First-principles data

[r2SCAN+rVV10] NbTiSr₂O₆ (I4/m), +3% (001) biaxial strain: DOS near EF (about ±0.2 eV) = 0.223 states/eV per atom
[GGA-PBEsol] PdCo₂ (P-3m1): DOS near EF (about ±0.2 eV) = 0.885 states/eV per atom, mean Fermi velocity ⟨vF⟩ = 3.651 10⁵ m/s, spin polarisation near the Fermi level = -62.30 %, maximum atom-resolved spin moment = 1.789 μB
[GGA-PBEsol] hexagonal close-packed Re: DOS near EF (about ±0.2 eV) = 0.846 states/eV per atom, mean Fermi velocity ⟨vF⟩ = 5.542 10⁵ m/s
[optB88-vdW] Nb (Im-3m): DOS near EF (about ±0.2 eV) = 1.568 states/eV per atom, mean Fermi velocity ⟨vF⟩ = 5.468 10⁵ m/s
[GGA-PBEsol] Al₂AgNiRu (I4mm): DOS near EF (about ±0.2 eV) = 0.509 states/eV per atom
[GGA-PBEsol] Ir₂LaSi₂ (P4/nmm), uniaxial strain ∥ [001]: -1% (remark: doubtful): DOS near EF (about ±0.2 eV) = 0.584 states/eV per atom
[GGA-PBEsol] BiFeMn (P-62m): DOS near EF (about ±0.2 eV) = 0.635 states/eV per atom, spin polarisation near the Fermi level = 3.25 %, maximum atom-resolved spin moment = 3.263 μB
[DFT-LDA] La2TiScO6 (P4/mmm): DOS near EF (about ±0.2 eV) = 0.367 states/eV per atom
[r2SCAN meta-GGA] AlInNSb (R3m): DOS near EF (about ±0.2 eV) = 0.168 states/eV per atom
[GGA-PBE] Ni₃RuGe₄ (Pm), uniaxial strain ∥ [001]: +1.2%: DOS near EF (about ±0.2 eV) = 0.286 states/eV per atom
[MS2] SnHgSTe (Amm2): DOS near EF (about ±0.2 eV) = 0.275 states/eV per atom, mean Fermi velocity ⟨vF⟩ = 7.519 10⁵ m/s
[WC] PtPd2NiSi4 (Pm), -2.4% biaxial strain in the (001) plane: DOS near EF (about ±0.2 eV) = 0.306 states/eV per atom
[GGA-PBE] Pb2MgIrO6 (Fm-3m): DOS near EF (about ±0.2 eV) = 0.599 states/eV per atom
[r2SCAN meta-GGA] FeCo₂CSn (P4/mmm), +1.5% (001) biaxial strain: DOS near EF (about ±0.2 eV) = 0.370 states/eV per atom, spin polarisation near the Fermi level = -27.10 %, maximum atom-resolved spin moment = 2.231 μB
[r2SCAN meta-GGA] Ni₂Ti₂GeSi₃ (Pm), under biaxial strain of +3% in the (001) plane, other dimensions fixed: DOS near EF (about ±0.2 eV) = 0.618 states/eV per atom
[GGA-PBEsol] VTiSi₄ (Amm2), +3.6% (001) biaxial strain: DOS near EF (about ±0.2 eV) = 0.538 states/eV per atom, strain energy per atom = 34.82 meV/atom, average in-plane normal stress (+ tensile, − compressive) = 11.20 GPa
[GGA-PBEsol] Ni3Ag2CuSn2 (Pm): DOS near EF (about ±0.2 eV) = 0.483 states/eV per atom
[WC] WC-type TaN, at 3 gigapascals: DOS near EF (about ±0.2 eV) = 0.035 states/eV per atom
[vdW-DF-cx] InHfBaSi₂ (Cmmm): DOS near EF (about ±0.2 eV) = 0.394 states/eV per atom
[DFT-LDA] CdSnSTe (R3m) (remark: doubtful): DOS near EF (about ±0.2 eV) = 0.122 states/eV per atom
[GGA-PBEsol] GeSiCSn (P3m1), uniaxially strained by +3.6% along [0001], zero transverse strain: DOS near EF (about ±0.2 eV) = 0.111 states/eV per atom, strain energy per atom = 16.41 meV/atom, tension-positive uniaxial stress = 7.591 GPa
[DFT-LDA] MoP (P-6m2), uniaxially strained by +3.6% along [11-20], zero transverse strain: DOS near EF (about ±0.2 eV) = 0.452 states/eV per atom, mean Fermi velocity ⟨vF⟩ = 5.552 10⁵ m/s
[r2SCAN meta-GGA] hcp Lu, under biaxial strain of +3% in the (0001) plane, other dimensions fixed: DOS near EF (about ±0.2 eV) = 1.723 states/eV per atom, mean Fermi velocity ⟨vF⟩ = 2.900 10⁵ m/s, strain energy per atom = 16.04 meV/atom, average in-plane normal stress (+ tensile, − compressive) = 3.224 GPa
[revTPSS] VInSi₂S₂ (P4mm): DOS near EF (about ±0.2 eV) = 0.448 states/eV per atom, spin polarisation near the Fermi level = 53.16 %, maximum atom-resolved spin moment = 0.841 μB